Computed values

Within r2SCAN, an O atom (bonded to 1 In, 1 Ga and 1 Zn; 3.79 Å from the defect) at an O vacancy (charge 0; the missing O was bonded to 2 In, 1 Ga and 1 Zn; nearest metals Ga at 1.4 Å, Zn at 1.6 Å, In at 2.5 Å, In at 2.9 Å and Ga at 3.1 Å) in InGaZnO4 in a low-density amorphous state at 5.53 g/cm³ (remark: not checked against measurements; a learned potential made the glass; with the core hole its sign may differ) is found to have an initial-state O 1s binding energy relative to the average for oxygen in the defect-free film of -0.22 eV and an O 1s binding energy shift without final-state effects, relative to the same atom in the absence of the defect of -0.04 eV.
Within PBEsol on HSE06 geometries, the model's only O atom bonded to three Al and one In in the amorphous Al2O3 in a stack of Al2O3 on In-terminated InAs(001) (remark: atoms' shifts narrowly missed their lab check; one small model of the interface) is found to have an initial-state O 1s core-level shift relative to the mean line inside amorphous Al2O3 of -0.09 eV.
Within r2SCAN, an O atom (bonded to 2 In and 2 Zn; 3.08 Å from the defect) at an O vacancy (charge 0; the missing O was bonded to 3 In and 1 Ga; nearest metals Ga at 1.8 Å, In at 2.0 Å, In at 2.4 Å, In at 2.5 Å and Ga at 3.5 Å) in non-crystalline In–Ga–Zn oxide with [In]:[Ga]:[Zn] = 2:1:2 (remark: not checked against measurements; a learned potential made the glass; with the core hole its sign may differ) is found to have an initial-state O 1s binding energy relative to the average for oxygen in the defect-free film of 0.10 eV and an O 1s binding energy shift without final-state effects, relative to the same atom in the absence of the defect of -0.18 eV.
An O atom (bonded to 2 In and 1 Ga; 3.64 Å from the defect) at interstitial H (charge +1; as a hydroxyl; nearest metals Zn at 2.4 Å, In at 2.6 Å, In at 2.7 Å, Zn at 2.8 Å and Ga at 2.9 Å) in non-crystalline In–Ga–Zn oxide with [In]:[Ga]:[Zn] = 2:2:1 was studied in r2SCAN (remark: not checked against measurements; a learned potential made the glass; without the cell's charged background, about 0.2 eV higher per unit of positive charge; with the core hole its sign may differ), where its initial-state O 1s binding energy relative to the average for oxygen in the defect-free film equals -0.35 eV and its O 1s binding energy shift without final-state effects, relative to the same atom in the absence of the defect equals 0.18 eV.
Within r2SCAN, an O atom (neighbours Ga at 1.80 Å (which has 4 O), Ga at 1.88 Å (4 O), In at 2.13 Å (5 O); 1.42 Å from the defect) at an O vacancy (charge +2; the missing O was bonded to 1 In and 2 Ga; nearest metals Ga at 1.7 Å, Ga at 1.9 Å, In at 2.2 Å, In at 3.2 Å and Ga at 3.5 Å) in In-Ga-O in the amorphous phase (In:Ga at. ratio 1:2) (remark: not checked against measurements; a learned potential made the glass; without the cell's charged background, about 0.2 eV higher per unit of positive charge; with the core hole its sign may differ) is found to have an initial-state O 1s binding energy relative to the average for oxygen in the defect-free film of 0.41 eV and an O 1s binding energy shift without final-state effects, relative to the same atom in the absence of the defect of 0.62 eV.
An O atom (bonded to 1 In and 2 Ga; 2.74 Å from the defect) at an O vacancy holding two H (charge +2; as one H on metal and a hydroxyl; the missing O was bonded to 1 In and 2 Ga; nearest metals In at 1.8 Å, Ga at 1.8 Å, Ga at 2.7 Å, Ga at 2.9 Å and Ga at 3.5 Å) in In-Ga-O in the amorphous phase (In:Ga at. ratio 3:1) was studied in r2SCAN (remark: not checked against measurements; a learned potential made the glass; without the cell's charged background, about 0.2 eV higher per unit of positive charge; with the core hole its sign may differ), where its initial-state O 1s binding energy relative to the average for oxygen in the defect-free film equals 0.39 eV and its O 1s binding energy shift without final-state effects, relative to the same atom in the absence of the defect equals 0.27 eV.
Within r2SCAN, an O atom (bonded to 2 In and 1 Ga; 2.83 Å from the defect) at an O vacancy holding one H (charge -1; as H on metal; the missing O was bonded to 1 In, 2 Ga and 1 Zn; nearest metals Zn at 1.5 Å, Ga at 1.8 Å, Ga at 2.1 Å, Zn at 2.6 Å and In at 3.6 Å) in non-crystalline In–Ga–Zn oxide with [In]:[Ga]:[Zn] = 2:3:1 (remark: not checked against measurements; a learned potential made the glass; metals trap two of the electrons, and in HSE06 such forms are almost never as stable as charge +1; without the cell's charged background, about 0.2 eV higher per unit of positive charge; with the core hole its sign may differ) is found to have an initial-state O 1s binding energy relative to the average for oxygen in the defect-free film of -0.25 eV and an O 1s binding energy shift without final-state effects, relative to the same atom in the absence of the defect of 0.02 eV.
An O atom (bonded to 1 In and 2 Ga; 3.28 Å from the defect) at interstitial H (charge -1; as H on metal; nearest metals Ga at 1.6 Å, Ga at 2.5 Å, In at 2.7 Å, Ga at 2.9 Å and Ga at 3.4 Å) in non-crystalline In–Ga–Zn oxide with [In]:[Ga]:[Zn] = 1:4:1 was studied in r2SCAN (remark: not checked against measurements; a learned potential made the glass; usually not the lowest form at this charge; without the cell's charged background, about 0.2 eV higher per unit of positive charge; with the core hole its sign may differ), where its initial-state O 1s binding energy relative to the average for oxygen in the defect-free film equals -0.02 eV and its O 1s binding energy shift without final-state effects, relative to the same atom in the absence of the defect equals 0.07 eV.